First-principles data

According to DFT-r2SCAN, CoGaSn [I4/mmm] has a Fermi-level DOS projected onto Co 3d orbitals (per eV per Co atom) of 0.62, a Fermi-level DOS projected onto Ga 4s orbitals (per eV per Ga atom) of 0.018, a Fermi-level DOS projected onto Ga 4p orbitals (per eV per Ga atom) of 0.12, a Fermi-level DOS projected onto Sn 5s orbitals (per eV per Sn atom) of 0.058 and a Fermi-level DOS projected onto Sn 5p orbitals (per eV per Sn atom) of 0.15. According to DFT-r2SCAN, CuPd3 [Pm-3m, #221] has a Fermi-level DOS projected onto Pd 4d orbitals (per eV per Pd atom) of 1.26 and a Fermi-level DOS projected onto Cu 3d orbitals (per eV per Cu atom) of 0.14. According to DFT-r2SCAN, Ba7In13 [P-3m1, #164] has a Fermi-level DOS projected onto Ba 5d orbitals (per eV per Ba atom) of 0.53, a Fermi-level DOS projected onto In 5s orbitals (per eV per In atom) of 0.057 and a Fermi-level DOS projected onto In 5p orbitals (per eV per In atom) of 0.36. At the DFT-r2SCAN level, As4Mn [C2/m, #12] shows a Fermi-level DOS projected onto Mn 3d orbitals (per eV per Mn atom) of 0.51, a Fermi-level DOS projected onto As 4s orbitals (per eV per As atom) of 0.035 and a Fermi-level DOS projected onto As 4p orbitals (per eV per As atom) of 0.25. According to r2SCAN+rVV10, CaAgSn2Se4 [P2/m] has a Fermi-level DOS projected onto Ag 4d orbitals (per eV per Ag atom) of 0.079, a Fermi-level DOS projected onto Ca 3d orbitals (per eV per Ca atom) of 0.072, a Fermi-level DOS projected onto Sn 5s orbitals (per eV per Sn atom) of 0.22, a Fermi-level DOS projected onto Sn 5p orbitals (per eV per Sn atom) of 0.029 and a Fermi-level DOS projected onto Se 4p orbitals (per eV per Se atom) of 0.26. At the DFT-r2SCAN level, CuGa2S3Se [P1, #1] shows a Fermi-level DOS projected onto Cu 3d orbitals (per eV per Cu atom) of 0.99, a Fermi-level DOS projected onto Ga 4s orbitals (per eV per Ga atom) of 0.009, a Fermi-level DOS projected onto Ga 4p orbitals (per eV per Ga atom) of 0.036, a Fermi-level DOS projected onto Se 4p orbitals (per eV per Se atom) of 0.81 and a Fermi-level DOS projected onto S 3p orbitals (per eV per S atom) of 0.47. At the DFT-r2SCAN level, HfNi2Zn3 [P6/mmm, #191] shows a Fermi-level DOS projected onto Hf 5d orbitals (per eV per Hf atom) of 1.51, a Fermi-level DOS projected onto Ni 3d orbitals (per eV per Ni atom) of 0.59 and a Fermi-level DOS projected onto Zn 3d orbitals (per eV per Zn atom) of 0.020. According to r2SCAN+rVV10, AgInSc2Te4 [Cmcm, #63] has a Fermi-level DOS projected onto Ag 4d orbitals (per eV per Ag atom) of 0.001, a Fermi-level DOS projected onto Sc 3d orbitals (per eV per Sc atom) of 0.075, a Fermi-level DOS projected onto In 5s orbitals (per eV per In atom) of 0.013, a Fermi-level DOS projected onto In 5p orbitals (per eV per In atom) of 0.005, a Fermi-level DOS projected onto Te 5s orbitals (per eV per Te atom) of 0.001 and a Fermi-level DOS projected onto Te 5p orbitals (per eV per Te atom) of 0.009. At the DFT-r2SCAN level, GeMgNi [I4/mmm, #139] shows a Fermi-level DOS projected onto Ni 3d orbitals (per eV per Ni atom) of 0.94, a Fermi-level DOS projected onto Ge 4s orbitals (per eV per Ge atom) of 0.017 and a Fermi-level DOS projected onto Ge 4p orbitals (per eV per Ge atom) of 0.55. At the DFT-r2SCAN level, Ca3Mg2Al4 [C2/m] shows a Fermi-level DOS projected onto Ca 3d orbitals (per eV per Ca atom) of 0.38 and a Fermi-level DOS projected onto Al 3p orbitals (per eV per Al atom) of 0.26. At the DFT-r2SCAN level, AuLa2Pd [Pmc2_1, #26] shows a Fermi-level DOS projected onto La 5d orbitals (per eV per La atom) of 1.15, a Fermi-level DOS projected onto La 4f orbitals (per eV per La atom) of 0.11, a Fermi-level DOS projected onto Pd 4d orbitals (per eV per Pd atom) of 0.11 and a Fermi-level DOS projected onto Au 5d orbitals (per eV per Au atom) of 0.061. At the DFT-r2SCAN level, BPt3Sm [P4mm, #99] shows a Fermi-level DOS projected onto Sm 5d orbitals (per eV per Sm atom) of 0.18, a Fermi-level DOS projected onto Pt 5d orbitals (per eV per Pt atom) of 0.059 and a Fermi-level DOS projected onto B 2p orbitals (per eV per B atom) of 0.10.